First-principles data

r²SCAN+rVV10 predicts that the (10-1) surface of α-Mg2V2O7 (P21/c) has a specific surface energy of 0.9 J/m².

r2SCAN predicts that the (0001) facet of DyFe2Al (P-3m1, trigonal) has a specific surface energy of 1.7 J/m².

r2SCAN predicts that the (111) facet of BaZn2Sn2 (P4/nmm, tetragonal) has a specific surface energy of 0.7 J/m².

r2SCAN gives the (100) facet of ordered Ge0.125Si0.875 (P-43m, cubic) (remark: may be polar) a specific surface energy of 1.4 J/m².

r2SCAN gives the (10-10) facet of Re3Rh (P63/mmc, hexagonal) a specific surface energy of 2.8 J/m².

r2SCAN gives the (111) facet of Sr2MgGe2O7 (P-421m, tetragonal) a specific surface energy of 1.1 J/m².

r²SCAN+rVV10 predicts that the (114) facet of BeHgSn2As4 (I-42m, tetragonal) (remark: may be polar) has a specific surface energy of 0.8 J/m².

r²SCAN+rVV10 predicts that the (601) facet of Ag3Pb2Cl7 (Cmc21, orthorhombic) has a specific surface energy of 0.3 J/m².

PBEsol gives the (103) facet of Zr2Ge (I4/mcm, tetragonal) a specific surface energy of 2.2 J/m².

r²SCAN+rVV10 gives the (103) surface of BaAgSeF (P4/nmm) a specific surface energy of 0.8 J/m².

r2SCAN gives the (221) facet of ErNi4P2 (P42/mnm, tetragonal) (spin-unpolarized) a specific surface energy of 1.7 J/m².

r2SCAN gives the (11-22) facet of W5Si3N (P63/mcm, hexagonal) a specific surface energy of 1.7 J/m².

r²SCAN+rVV10 gives the (10-10) facet of rubidium disulfide (P-62m, hexagonal) a specific surface energy of 0.4 J/m².

r2SCAN predicts that the (100) surface of Sc2GeS (I41/amd) has a specific surface energy of 0.8 J/m².

r2SCAN gives the (120) facet of ordered Mg0.75Zn0.25S (Pmn21, orthorhombic) a specific surface energy of 0.6 J/m².

r²SCAN+U predicts that the (110) surface of KCuO (I4/mmm) has a specific surface energy of 0.3 J/m².